First-principles data

O₆Sr₂TiZr [Pmm2]
functional: LDA+U
remark: doubtful: it includes the strain energy of another functional's geometry
relative energy E_rel (reference: P4/mmm structure): 0.95 meV/atom

Cr₂NiO₃ [P-3m1]
functional: HSEsol
maximum spin magnetic moment on a single atom: 2.955 Bohr magnetons

Mo₂S₃Se [P3m1], -0.5% axial strain in the [1-100] direction
functional: GFN1-xTB (tight binding)
remark: doubtful: it relaxed to a cell whose proportions differ from the given one's by over 8%
total energy per atom referenced to zero strain: 0.192 meV/atom
σ (uniaxial, tension positive): -0.671 GPa

sodium hydroxide [Pbcm], +0.75% (010) biaxial strain
functional: mBJ
remark: doubtful
hole effective mass (harmonic mean over directions): 2.362 mₑ